Calculated properties

1. CF2 adsorbed on bare monoclinic ZrO2(001), coverage 0.93 per nm², intact: rev-vdW-DF2//r2SCAN+rVV10 (remark: not checked against measurements; the surface is metastable, as it has a lower form; at best metastable, as a reacted form is lower in r2SCAN+rVV10; a bond of the surface opens) E_ads (negative for stable adsorption) -0.78 eV
2. ZnSe (F-43m) with As on 6.25% of the Se sites (1.4×10²¹ cm⁻³), periodic array of neutral dopants, at the undoped r2SCAN lattice, no spin-orbit coupling: r2SCAN meta-GGA (remark: the same calculation in HSE06 missed its lab check) upward shift of the absorption onset energy 0.227 eV
3. reaction IrCp(CO)2* + O* → Ir(CO)2* + cyclo[CH(O)CHCHCHCH]* on Ir(211) precovered with 7.7 O per nm², slab cell with a surface area of 1.82 nm²: RPBE//rev-vdW-DF2 (remark: an adsorbed state may be short-lived; a lower path, on which other bonds change too, may exist; only an estimate, as no saddle converged) barrier height from the separately adsorbed reactants 2.42 eV
4. wz-AlN:B,La with 12.5% B and 12.5% La as percentages of all cation sites, no applied stress, one quasirandom Al36B6La6N48 supercell, lowest-energy route found for polarity inversion of 48 f.u., path unconstrained: HSE06 on r2SCAN+rVV10 geometries calculated energy band gap (at the transition state) 3.4 eV
5. amorphous SiO2 surface with OSiMe3 and OH densities of 2.1 and 2.1 nm⁻², respectively, surface O atom (bonded to Si, and to Hf of the adsorbate; 3.2 Å below the adsorbate-free surface's top heavy atom) beside reacted Hf(OMe)4 (turned into C4H13HfO4 (with H from the slab, on O)), surface coverage 0.69 nm⁻²: r2SCAN ΔSCF on r2SCAN+rVV10 geometries (remark: its lab check passed, but had no case like this; one small patch, and a learned potential made the glass; the surface is metastable, as it has a lower form; other products may be lower) E_B(O 1s) (adsorbate-free surface E_vac = 0, calibrated to one experimental line) 535.42 eV, O 1s core-level shift with respect to the substrate line -2.16 eV, O 1s initial-state shift vs. the substrate line -1.65 eV, final-state contribution to the O 1s core-level shift relative to the substrate peak -0.51 eV
6. SiH2I2(ad) → SiHI2(ad) + H(ad) on Ni-terminated δ-Ni2Si(100) (axis lengths b < a < c) with Ni precoverage 22.9 nm⁻², slab cell with a surface area of 1.05 nm²: harmonic transition-state theory on RPBE//rev-vdW-DF2 (remark: an adsorbed state may be short-lived; the saddle is mainly another motion than the bond's breaking; further bonds break past the saddle) lg(k_rev/s⁻¹) at 300 °C, site-normalised, unit coverages -3.8
7. N2O* → NO* + N* on Rh(111) at an hfac precoverage of 1.3 nm⁻², 1.57 nm² cell, hfac: hexafluoroacetylacetonate: rev-vdW-DF2 (remark: this method missed its lab check on clean surfaces' barriers) forward activation barrier from the adsorbed reactant 0.18 eV, reverse reaction barrier with respect to separately adsorbed products 2.12 eV, apparent activation barrier, referenced to the gas-phase reactant -0.31 eV
8. cubic rhodium aluminide (#221), unsupported 5.05-nm-thick nanosheet with (110) faces, made, number of atomic layers N = 24: PBEsol + non-self-consistent spin-orbit coupling on rescaled r2SCAN geometries Fermi-level DOS per atom 0.250 states/(eV atom)
9. bilayer of HfSSe (S-Hf-Se from the bottom) in AbC AbC stacking, bottom-up stacking notation, uppercase anions: rev-vdW-DF2 with spin-orbit coupling (remark: not checked against measurements) E_v(Γ) vs. top-surface vacuum level -5.743 eV, layer-resolved VBM weight (layer 1, numbered bottom to top) 49 %, layer-resolved VBM weight (layer 2, numbered bottom to top) 51 %, M-point conduction-band minimum (CBM) measured from the upper-surface vacuum level -5.247 eV, wavefunction weight on layer 1 from the bottom at the conduction band edge E_c 42 %, wavefunction weight on layer 2 from the bottom at the conduction band edge E_c 58 %
10. Si3N4/Si(001), N atom (bonded to 3 Si at 1.76 to 1.82 Å; 3.6 Å from the defect's centre; 0.3 Å into the amorphous Si3N4 from the interface) at an N vacancy with added H (charge 0; 0.3 Å into the amorphous Si3N4 from the interface) in a stack: PBEsol ΔSCF on HSE06 geometries (remark: atoms' shifts narrowly missed their lab check; one small model of the interface; atoms move off their sites) N 1s core-level shift (CLS) referenced to the same atom in the defect-free cell 0.00 eV, initial-state component of the N 1s CLS vs. the same atom in the defect-free cell 0.18 eV, contribution of final-state screening to the nitrogen 1s XPS shift compared with the same atom without the defect -0.18 eV
11. CHCCCH adsorbed on Al/Ru-terminated RuAl(110): detailed balance with unit sticking on r2SCAN+rVV10//rev-vdW-DF2 (remark: the same calculation in rev-vdW-DF2 missed its lab check on binding energies; the slab's lower magnetic state isn't used) log10 of the rate constant for desorption in s⁻¹ at 200 °C -30.3, log10 of the rate constant for desorption in s⁻¹ at 300 °C -21.8, log10 of the rate constant for desorption in s⁻¹ at 400 °C -15.8
12. zinc-blende ZnS(110), with one H2S for each top Zn, a third of them split into SH and H, gain peak (mostly the symmetric C-H stretch of CH3 bonded to Si) in the infrared difference spectrum (after less before, reacting groups only, field normal to the surface, 20 cm-1 line width) of the step S-H* + SiMe3(NMe2) → S-SiMe3* + HNMe2, 1.2 nm² cell: r2SCAN+rVV10 (remark: the product may have lower forms) harmonic frequency ω 3012 cm^-1
13. Ge(100)-2×1 covered by SH and H (one each per dimer), same-side SH arrangement along the dimer row, reaction S-H* + SiH3(NiPr2) → S-SiH3* + HNiPr2 (first ligand exchange), in-plane supercell area 1.28 nm²: ωB97M-V//r2SCAN+rVV10 with a CCSD(T) cluster correction (remark: r2SCAN+rVV10 missed its lab check on barriers) E_a from the adsorbed state 0.47 eV, TS energy vs. separated reactants -0.18 eV, energy barrier of the reverse surface reaction, from adsorbed products 0.87 eV, effective energy barrier including the desorption step (largest climb from any state to any later state) 0.50 eV
14. Ti(CH3)Cl3* + SiI3* → Ti(CH3)Cl2* + SiClI3* on the Si/Ti-terminated C54-TiSi2(131) surface, Miller indices referred to axes a < b < c: r2SCAN+rVV10//rev-vdW-DF2 (remark: the same calculation in rev-vdW-DF2 missed its lab check; the barrier may be far too high, as the top wasn't joined to the reactant; no saddle, as the path falls straight to the products; a reactant or product has no intact minimum) top of the proposed energy profile, referenced to the individually adsorbed reactants 2.05 eV
15. breaking of the Al-P bond in a cluster model of AlP, Al(OH)2(H2O)-PH2, on reaction with HCl in the aqueous phase, extra explicit H2O: 3, etchant: 1 M and pre-associated, path: alternative to the lowest found, first step: metal binds the incoming group: ωB97M-V/C-PCM//B3LYP-D4 (remark: this method missed its lab check; the metal has fewer neighbors than in many solids, so may react far more easily than its film; the metal may hold too few waters; ωB97M-V's barriers on metals are below measured ones) Gibbs free energy of activation ΔG‡ at 25 °C for the greatest climb from the reactants or any previously reached minimum 49.3 kJ/mol
16. nitrogen substituting for oxygen near the interface of amorphous Al2O3 on amorphous InGaZnO4, 6.5 Å into the a-InGaZnO4 from interface 1: TASK (remark: one site in one model; the glass itself may hold the carrier; includes a wider rearrangement of the stack; a lower state of another sort isn't counted; an unsure charge correction; its depth differs with its charge; the same calculation in HSE06 missed its lab check) ε(+7/+5) − E_VBM, a-InGaZnO4 0.41 eV, ε(+5/+3) − E_VBM, a-InGaZnO4 0.48 eV
17. a-Ga-Zn-O (cation ratio Ga:Zn = 1:2), O atom (bonded to 1 Ga and 2 Zn; 2.33 Å from the defect) at interstitial H (charge +1; as a hydroxyl; nearest metals Zn at 2.5 Å, Zn at 2.5 Å, Zn at 2.5 Å, Zn at 2.8 Å and Zn at 2.8 Å): HSE06 on r2SCAN geometries (remark: such values missed their lab check; a learned potential made the glass) ¹⁷O quadrupole coupling constant (C_Q) 4.57 MHz
18. hexagonal gallium nitride, Li(Ga)-O(N) pair, charge +1, spin 1, about C1 symmetry, nucleus: N with 3 Ga at 1.95 Å and 1 Li at 2.31 Å, with the most spin, mean of 2 alike: r2SCAN on HSE06 geometries ¹⁴N NQCC 3.18 MHz, atomic spin population (Voronoi partitioning) 0.635 electrons
19. (O2)_i in a-GaZnO (Ga:Zn = 5:1): HSE06 hybrid DFT (remark: a learned potential made the glass; not checked against measurements; it may sooner change its charge at most sites; a lower hop is often missed; one hop doesn't show how mobile it is) scatter (one standard deviation) among sites beside voids of the barrier for the easiest single jump of O2 to another position in charge state 0 0.97 eV
20. reactant complex of the gas-phase ligand exchange Cu(dmap)2 + Al(CH3)3 → Cu(dmap)(CH3) + Al(dmap)(CH3)2, doublet; dmap: 1-dimethylamino-2-propoxide: ωB97X-D3(BJ) d(Cu–O) for the bond broken by the reaction 1.96 Å, Cu-O MBO (bond broken on reaction) 0.91, d(Al–C) for the bond broken by the reaction 2.02 Å, Al-C MBO (bond broken on reaction) 0.94, distance between the Cu and C atoms that become bonded in the reaction 2.67 Å, Mayer bond order (MBO) of the Cu–C bond created during the reaction 0.14
21. wz-Al0.67Sc0.33N:Mg,Ti with 4.17% Mg and 4.17% Ti as percentages of all cation sites, unstressed, one Al28Sc16Ti2Mg2N48 SQS, uniform polarity inversion across the flat-layer hexagonal state: HSE06 on r2SCAN+rVV10 geometries (remark: not checked against measurements) polarization reversal barrier 52.8 meV per formula unit
22. cubic zirconium nitride (#225), bound Br–vacancy pair, with the vacancy on the N site,: PBEsol on rescaled r2SCAN geometries (remark: not checked against measurements; the small cell strains the interstitial, raising its energy) base-10 logarithm of the number of vacancies per host atom needed to bind half of the bromine atoms at 100 °C -82.3, base-10 logarithm of the number of vacancies per host atom needed to bind half of the bromine atoms at 400 °C -45.4, base-10 logarithm of the number of vacancies per host atom needed to bind half of the bromine atoms at 800 °C -28.3
23. vanadium on Mo's site beside O on Te's site in free-standing monolayer 2H-MoTe2: HSE06 hybrid DFT (remark: the defect holds the carrier little better than the perfect sheet does; such values missed their lab check) (-/2-) CTL above the VBM 1.71 eV, (-/2-) CTL below the CBM -0.14 eV, (-1/-2) charge transition level relative to the vacuum level -3.50 eV
24. one extra Sb atom in carbon-doped silicon oxide (SiCOH) with a 1:3 methyl-to-Si ratio, E_F at midgap: HSE06 on r2SCAN geometries (remark: not checked against measurements; the glass is a bond-switching model) energetically favoured charge state 0.00 e
25. IrSi (Pnma), W migration by the interstitial mechanism, axes b < a < c: PBEsol on r2SCAN geometries (remark: not checked against measurements) migration barrier E_m (∥ [010]) 1.55 eV, migration barrier within the (100) plane 1.55 eV, migration barrier in all three dimensions 1.56 eV, highest saddle-point energy along the W diffusion path relative to bulk W 5.17 eV
26. bare GaSb(110), etch step *Ga + *SbH2 + HF(g) → *Ga-F + SbH3(g) (HF turning SbH2 into SbH3; once the site has reacted with 2 HF), 1.58 nm² cell: r2SCAN+rVV10 (remark: not checked against measurements; a better way to the gas may need less; the reference surface relaxed to a lower form) desorption energy of the gaseous reaction product 0.91 eV
27. monoclinic gallium oxide, Ca(Ga)-Cl(O) pair, charge +2, spin 1, on the Ga site with 4 O at a mean 1.84 Å and the O site with 3 Ga at a mean 1.91 Å, about C1 symmetry, nucleus: Cl with 2 Ga at 2.36 Å and 1 Ca at 2.60 Å, part of the defect, 3.13 Å from the atom with the most spin: DD-PBE0 on HSE06 geometries eQV_zz/h for ³⁵Cl 14.5 MHz, atomic spin population (Voronoi partitioning) 0.007 electrons
28. ordered Hf0.5Zr0.5O2 (#7), F(O)-H(i) pair, O site, CN = 1 Hf + 2 Zr, ⟨d⟩ = 2.11 Å, M = 0 μB (q = +2) and 1 μB (q = +1): DD-r2SCAN (remark: one charge is never the lowest (negative U); the pair isn't bound at some charges; from an extrapolated curve; such barriers missed their lab check, and real ones can be far lower) classical thermal barrier for electron capture from the 1D configuration-coordinate model, starting charge state +2 0.00 eV, Marcus barrier height for electron trapping at the defect with charge +2 0.01 eV
29. cubic nickel (#225), unsupported 2.2-nm-thick nanosheet with (111) faces, made, 11 atomic layers thick, [1-21] transport direction, T = 300 K: RPBE on rescaled PBEsol geometries (remark: not checked against measurements) width-normalised ballistic conductance for a chemical potential shift of -0.2 eV 42.3 G₀/nm, width-normalised ballistic conductance for a chemical potential shift of -0.1 eV 42.2 G₀/nm, width-normalised ballistic conductance for a chemical potential shift of +0.1 eV 43.9 G₀/nm, width-normalised ballistic conductance for a chemical potential shift of +0.2 eV 39.0 G₀/nm
30. surface-hydroxylated α-Al2O3(0001) with bridge-bonded OH at an areal density of 15.3 nm⁻², band of the O-H stretch of weakly hydrogen-bonded OH bonded to two Al (the higher in wavenumber of 2 such; one mode per cell) at the reacting site before the step O-SiMe3* + TiCl4 → O-TiCl3* + SiMe3Cl (earlier: SiMe3(NMe2) binds at O-H and loses NMe2 as HNMe2), 1.4 nm² per periodic cell: rev-vdW-DF2 (remark: not checked against measurements) per-cell infrared absorption intensity for light polarized normal to the surface 54 km/mol
31. a-In-Ga-O (cation ratio In:Ga = 1:5), In atom (neighbours O at 2.12, 2.15, 2.16, 2.20, 2.22 and 2.26 Å; nearest metal Ga at 3.09 Å; 4.85 Å from the defect) at an O vacancy holding one H (charge 0; as H on metal; the missing O was bonded to 1 In and 2 Ga; nearest metals Ga at 1.9 Å, In at 2.2 Å, Ga at 2.3 Å, Ga at 3.1 Å and Ga at 3.5 Å): r2SCAN meta-GGA (remark: a learned potential made the glass; this form is never the stable one in HSE06) integrated s spin density within the atom's PAW sphere 0.003 electrons, α minus β p-electron population in the atom's PAW sphere 0.002 electrons, n_d↑ − n_d↓ in the atom's PAW sphere 0.001 electrons
32. a free-standing (111) film of 6 cation layers cut from polar orthorhombic (Pca21) Hf0.5Zr0.5O2, polar axis c, Hf and Zr in alternate planes, with 1 × (OH⁻ added on the positive face and H⁺ added on the negative face), doped with 2 Y for Hf and 1 O vacancy per 45 Å² cell, dopants in the middle layers: one-shot HSE06 on r2SCAN+rVV10 orbitals and geometries (remark: not checked against measurements; the doped film is only metastable; sensitive to the arrangement of H; the k-mesh can miss a band edge) IP of the P+ surface 7.35 eV, ionization energy of the negative polar surface 6.63 eV, E_vac − E_CBM at the positive polar face 2.41 eV, electron affinity of the negative polar surface 1.69 eV, calculated energy band gap (counting any surface states) 4.9 eV